First-principles data

Q: What does MACE-MPA-0 (machine-learned potential) give for CaIr2In2 (space group P21/m)?
A: The lowest optical phonon at the zone centre (negative if imaginary) is 29.18 cm⁻¹.

Q: What does PET-OMat-S (machine-learned potential) give for NbV7C8 (space group No. 156)?
A: The lowest optical phonon at the zone centre (negative if imaginary) is 69.01 cm⁻¹.

Q: What does r2SCAN give for SnSi7 (space group No. 121)?
A: The lowest optical phonon at the zone centre (negative if imaginary) is 117.4 cm⁻¹.

Task: estimate the r2SCAN result for Ga2Al4P3As3 (space group No. 156).
Answer: lowest optical phonon at the zone centre (negative if imaginary) 49.83 cm⁻¹

Q: What does EAM (force field) give for MoFe2Pt (space group No. 119)?
A: The lowest optical phonon at the zone centre (negative if imaginary) is 132.8 cm⁻¹.

Q: What does PET-MAD-S 1.6 (machine-learned potential) give for CaSiCl6 (space group Fm-3m)?
A: The lowest optical phonon at the zone centre (negative if imaginary) is -75.18 cm⁻¹.

Q: What does PET-MAD-S 1.6 (machine-learned potential) give for W4MoGe3 (space group No. 140)?
A: The lowest optical phonon at the zone centre (negative if imaginary) is 81.78 cm⁻¹.

Q: What does r2SCAN give for CsRbRhCl4Br2 (space group No. 119)?
A: The lowest optical phonon at the zone centre (negative if imaginary) is -79.46 cm⁻¹.

Q: What does PBEsol give for In2Si2O7 (space group No. 12) (+1% [001] uniaxial strain)?
A: The lowest optical phonon at the zone centre (negative if imaginary) is 106.9 cm⁻¹, the mean electronic relative permittivity is 3.470 and the long-wavelength refractive index (mean over directions) is 1.863.

Task: estimate the WC result for BaLuTe2Br (space group No. 123).
Answer: lowest optical phonon at the zone centre (negative if imaginary) -33.35 cm⁻¹

Q: What does r2SCAN give for MgCoNi3O8 (space group No. 166)?
A: The lowest optical phonon at the zone centre (negative if imaginary) is 184.9 cm⁻¹.

Q: What does GFN1-xTB (tight binding) give for Ti4Se3S (space group C2)?
A: The lowest optical phonon at the zone centre (negative if imaginary) is -29.37 cm⁻¹.

Task: estimate the MACE-MPA-0 (machine-learned potential) result for Hf2ZrNbO8 (space group No. 111).
Answer: lowest optical phonon at the zone centre (negative if imaginary) 98.15 cm⁻¹

Q: What does PET-OMAD-S (machine-learned potential) give for K4Cu2AsSb (space group No. 38)?
A: The lowest optical phonon at the zone centre (negative if imaginary) is 59.85 cm⁻¹.

Q: What does PBEsol give for HgZn6Se7 (space group No. 160)?
A: The lowest optical phonon at the zone centre (negative if imaginary) is 20.03 cm⁻¹.

Q: What does SevenNet-0 (machine-learned potential) give for EuZnSbF (space group No. 129)?
A: The lowest optical phonon at the zone centre (negative if imaginary) is 41.31 cm⁻¹.